Computed values

When copper titanium selenide (Cu4TiSe4) in R3m, #160 is calculated with HSE06, the formation enthalpy is -0.66 eV atom⁻¹. When titanium palladium antimonide (Ti7Pd9Sb9) in P-4n2, #118 is calculated with r2SCAN, the formation enthalpy is -0.65 eV atom⁻¹. When LiAgCdSnSe4 in Pc, #7 is calculated with r2SCAN, the formation enthalpy is -0.68 eV atom⁻¹. We ran r2SCAN+rVV10 on magnesium gallium telluride (MgGa2Te4) in P-42m, #111 and found that its formation enthalpy is -0.55 eV atom⁻¹.